{"formula": "SiO2", "sg": "Fd-3m", "xc": "r²SCAN", "density ρ [g/cm3]": 1.97, "formation energy ΔEcp relative to the most competing phases [meV/atom]": 25, "cohesive energy [eV atom⁻¹]": 6.45, "observed": "density = 2.2 g/cm³ (β-cristobalite); SiO2 (phase not stated): cohesive energy = 6.43 eV per atom (heats of formation)"}
{"formula": "BeIn6F8", "sg": "F-43m, no. 216", "xc": "r2SCAN+rVV10", "density ρ [g/cm3]": 4.60, "cohesive energy [eV atom⁻¹]": 3.94}